Task: estimate the DFT (LDA) result for AlB3N4 (Amm2) (at 1 GPa) (remark: doubtful).
Answer: hole effective mass (harmonic mean over directions) 1.319 m₀

Q: What does DFT-PBEsol give for CoFe2Ni (Fm-3m, No. 225) (at 3 GPa)?
A: The cell volume per atom is 11 Å^3/atom.

Q: What does DFT-PBEsol give for Sc2TiSiO7 (Cm) (+1% uniaxial strain along [100])?
A: The cell volume per atom is 12 Å^3/atom.

Task: estimate the MACE-MPA-0 (machine-learned potential) result for Cr3FeSi4 (R3, No. 146).
Answer: ΔE_f -0.4 eV per atom